DFT results

When Y2PtZn3 (Pmm2) is calculated with DFT-HSE06, the density of states within about 0.4 eV of the Fermi level is 0.517 states/eV per atom.
We ran DFT-HSE06 on Ir_Nb^× (12-fold site) in Nb4Ru5Ir (P-1) (30-atom cell) and found that its density of states within about 0.4 eV of the Fermi level is 0.453 states/eV per atom.
When Ag2Cu4Al (R3m) is calculated with DFT-r2SCAN, the density of states within about 0.4 eV of the Fermi level is 0.281 states/eV per atom.
We ran DFT-r2SCAN on Ca6YSe8 (Fm-3m) and found that its density of states within about 0.4 eV of the Fermi level is 0.400 states/eV per atom.
When a neutral H interstitial in Co2NiCuAl4 (P4/mmm) (32-atom cell) is calculated with N12, the density of states within about 0.4 eV of the Fermi level is 0.529 states/eV per atom, the spin polarisation near the Fermi level is -2.66 %, the net spin moment of the cell is 1.159 μB and the largest spin moment on one atom is 0.217 μB.
When Va_F^× in copper(III) fluoride (Im-3) (32-atom cell) is calculated with HSEsol (remark: doubtful: the cells may be in different spin or electronic states, so their differences needn't come from the stated change), the density of states within about 0.4 eV of the Fermi level is 0.239 states/eV per atom.
We ran HSE06+D3(BJ) on ordered InSbSe1.5Te1.5 (P1) and found that its density of states within about 0.4 eV of the Fermi level is 0.205 states/eV per atom.
We ran BEEF-vdW on Ga_Au in Sr2CoAuN (P4/mmm) (1 in 6) and found that its density of states within about 0.4 eV of the Fermi level is 0.484 states/eV per atom.